Simulation summary

crystal, symmetry, case, theory, remark, result, experiment
double perovskite Sr2MgUO6, -, -, DFT (r2SCAN), -, net spin moment 0.00 μB per atom, -
tetragonal CuCd2GaTe4, I-42m, -, hybrid DFT (HSE06), -, E_form -0.49 eV per atom, -
Ba2InO3I, P4/nmm, -, hybrid DFT (HSE06), -, calculated band-gap energy 2.92 eV, -
tetragonal BiGa7(BF4)8, I-42m, -, DFT (r2SCAN), the magnetic order is undecided, net spin moment 0.04 μB per atom, -
rhombohedral Sr14Sn3As12, R3, "neutral Sr vacancy defect (Vac_Sr), under strontium-rich conditions", DFT (r2SCAN), -, E_f 3.00 eV, -
HfSnO4, Cmmm, -, r²SCAN+rVV10, -, elastic shear modulus 103 GPa; Young modulus 267 GPa, -
SnSb3, R3m, -, r²SCAN+rVV10, -, net spin moment 0.00 μB per atom, -
AlGeSe3, P-31m, -, r²SCAN+rVV10, -, incompressibility 36 GPa, -
monoclinic Be8Ge8As3P12N, C2, -, r²SCANh, -, E_form -0.30 eV per atom, -
triclinic CaAg8Cd3Zn12Ga8S32, P1, -, r²SCANh, -, E_form -0.86 eV per atom, -
tetragonal ZrCoGa5, P4/mmm, "(112) facet, spin-paired calculation", r²SCAN+rVV10, -, electron work function 4.63 eV, -
cubic perovskite CsCaF3, Pm-3m, (110) facet, DFT (r2SCAN), -, surface energy 0.62 J m-2, -
cubic Hf3V3N, Fd-3m, spin-paired calculation, r²SCAN+rVV10, -, cell volume per atom 15.2 Å^3/atom, -
AgCuVO4, Pnma, -, r²SCAN+U, -, incompressibility 96 GPa, -
monoclinic Co2Al9, P2_1/c, -, DFT (r2SCAN), -, elastic shear modulus 83 GPa; Young modulus 200 GPa, -
cubic LiMgPtSb, F-43m, (311) facet, r²SCAN+rVV10, perhaps lowered by a distortion, surface energy 0.69 J m-2, -
hexagonal Ti2Ge, P-62m, -, DFT (r2SCAN), -, elastic shear modulus 81 GPa; Young modulus 203 GPa, -
monoclinic Ti3Se4, C2/m, -, DFT (r2SCAN), -, incompressibility 68 GPa, -
hexagonal Nb5Ge3C, P6_3/mcm, -, DFT (r2SCAN), -, incompressibility 194 GPa, -
cubic Cs, Im-3m, (110) facet, r²SCAN+rVV10, -, electron work function 2.10 eV, "work function = 2.18 eV (bcc, single crystal, (110) face)"
monoclinic BiAuO2, P2_1/m, -, DFT (r2SCAN), -, elastic shear modulus 21 GPa; Young modulus 57 GPa, -
Mn7ZnN2, P4/mmm, -, optB86b-vdW, -, cell volume per atom 10.6 Å^3/atom, -
HgIn4Te3, P-3m1, -, r²SCAN+rVV10, -, net spin moment 0.00 μB per atom, -
InGaTe3, Cc, -, HSE06+D3, -, calculated band-gap energy 1.30 eV, -